First-principles data

We ran r2SCAN on a (010)-oriented AgMgO2 surface (space group Cmmm, #65) (O termination above 2 Mg and, on the other side, O termination above 2 Ag) and found that its mean surface energy is 1.22 J/m² and its mean tensile surface stress averaged over directions is 1.7 N/m.

When a (11-21)-oriented YbAgSi surface (space group P-62m, #189) (AgSi termination above Yb and, on the other side, 2 Si termination above 2 Yb) is calculated with r2SCAN, the mean surface energy is 1.16 J/m² and the mean tensile surface stress averaged over directions is 0.7 N/m.

When a (20-1)-oriented GaAl3N4 surface (space group Cm, #8) (Al termination above N, N and Al and, on the other side, Ga termination above N) is calculated with r2SCAN, the mean surface energy is 3.31 J/m² and the mean tensile surface stress averaged over directions is -0.1 N/m.

We ran r2SCAN on a (001)-oriented Ba11In6O3 surface (space group I4/mcm, #140) (half a layer of Ba termination above Ba4O3 and, on the other side, half a layer of Ba termination above Ba3In6) and found that its mean surface energy is 0.53 J/m² and its mean tensile surface stress averaged over directions is 0.3 N/m.

We ran r2SCAN on the (110) surface of Y11Sn10 (space group I4/mmm) (ending in 2 Sn over 2 Sn and YSn2 and, on the other side, ending in 2 Sn over YSn2) and found that its mean surface energy is 1.02 J/m² and its mean tensile surface stress averaged over directions is 1.4 N/m.

We ran r2SCAN on a (111)-oriented Nb6Co16Si7 surface (space group Fm-3m, #225) (3 Co termination above Co and, on the other side, 3 Nb termination above 3 Co) and found that its mean surface energy is 2.80 J/m² and its mean tensile surface stress averaged over directions is 1.2 N/m.

When a (20-1)-oriented CuHgInTe3 surface (space group Cm, #8) (Te termination above Cu and, on the other side, Hg termination above Te) is calculated with r²SCAN+rVV10, the mean surface energy is 0.47 J/m² and the mean tensile surface stress averaged over directions is 0.3 N/m.

We ran r2SCAN on a (010)-oriented BaYCoMnO5 surface (space group Pm, #6) (CoMnO3 termination above BaYO2 and, on the other side, BaYO2 termination above CoMnO3) and found that its mean surface energy is 1.24 J/m² and its mean tensile surface stress averaged over directions is 2.6 N/m.

We ran r2SCAN on a (0001)-oriented PrAgPb surface (space group P63mc, #186) (half a layer of Pr termination above Ag and, on the other side, half a layer of Pr termination above Pb) and found that its mean surface energy is 1.12 J/m² and its mean tensile surface stress averaged over directions is -0.1 N/m.

We ran r2SCAN on a (001)-oriented La2IrPdAs2O2 surface (space group P-4m2, #115) (La termination above 2 O and, on the other side, As termination above IrPd) and found that its mean surface energy is 0.99 J/m² and its mean tensile surface stress averaged over directions is 0.3 N/m.

We ran r2SCAN on a (20-1)-oriented CuBSeS surface (space group Cc, #9) (Se termination above B and, on the other side, CuS termination above B) and found that its mean surface energy is 0.31 J/m², its empty surface states below conduction bottom is 0.51 eV and its mean tensile surface stress averaged over directions is 1.5 N/m.

We ran r²SCAN+U on a (101)-oriented Mn3Nb(PO4)4 surface (space group P1, #1) (2 O termination above O and, on the other side, O termination above O and O) and found that its mean surface energy is 0.60 J/m² and its mean tensile surface stress averaged over directions is -0.4 N/m.

When a (10-10)-oriented BaSn5 surface (space group P6/mmm, #191) (BaSn termination above 2 Sn and, on the other side, 2 Sn termination above 2 Sn) is calculated with r2SCAN, the mean surface energy is 0.44 J/m² and the mean tensile surface stress averaged over directions is 0.0 N/m.

When a (100)-oriented RhRuS4 surface (space group P21/c, #14) (S termination above Ru and, on the other side, S termination above Rh) is calculated with r2SCAN, the mean surface energy is 0.73 J/m² and the mean tensile surface stress averaged over directions is 2.5 N/m.

We ran r2SCAN on a (0001)-oriented Zr5Sn2C3 surface (space group R-3m, #166) (Zr termination above C and, on the other side, Sn termination above Zr and C) and found that its mean surface energy is 1.95 J/m² and its mean tensile surface stress averaged over directions is 2.4 N/m.

When a (100)-oriented Ta3Al2C surface (space group P4132, #213) (TaC termination above Al and, on the other side, Al termination above Ta) is calculated with r2SCAN, the mean surface energy is 2.88 J/m² and the mean tensile surface stress averaged over directions is 2.4 N/m.

We ran r²SCAN+rVV10 on the (111) surface of ThAs (space group Fm-3m) (ending in As over Th and, on the other side, ending in Th over As) and found that its mean surface energy is 2.20 J/m² and its mean tensile surface stress averaged over directions is 0.1 N/m.

We ran r²SCAN+rVV10 on a (101)-oriented Al2TeSe2 surface (space group I41md, #109) (half a layer of Al termination above Te and, on the other side, half a layer of Al termination above 3 Se) and found that its mean surface energy is 0.66 J/m² and its mean tensile surface stress averaged over directions is -0.1 N/m.

We ran r²SCAN+rVV10 on the (100) surface of GeAsTe3 (space group P21/m) (ending in Te over As and, on the other side, ending in Ge over Te) and found that its mean surface energy is 0.32 J/m² and its mean tensile surface stress averaged over directions is 0.7 N/m.

We ran r2SCAN on a (100)-oriented Co8Ge surface (space group I4/mmm, #139) (Co2Ge termination above Co and, on the other side, Co termination above 2 Co) and found that its mean surface energy is 2.21 J/m² and its mean tensile surface stress averaged over directions is 2.1 N/m.

We ran r2SCAN on a (01-12)-oriented Cu2NiMn3O8 surface (space group R-3m, #166) (half a layer of Cu termination above 2 O and, on the other side, half a layer of Cu termination above Mn2O4) and found that its mean surface energy is 1.06 J/m² and its mean tensile surface stress averaged over directions is 0.3 N/m.